DFT results

Si3C2Sn [P3m1, #156], at a pressure of 8 GPa
functional: CHGNet 0.3.0 (machine-learned potential)
volume: 14.3 Å³/atom

sodium calcium iron nitride NaCa2Fe2N3 [Cc, #9]
functional: r²SCAN
volume: 14.7 Å³/atom

Ba-Sr-Ca-Mg compound Ba6Sr5CaMg4 [C2/m, #12], (010) biaxial strain, ε = +2%
functional: PBEsol
volume: 46.4 Å³/atom

In5PAs4 [R-3m, #166]
functional: r²SCAN
volume: 22.5 Å³/atom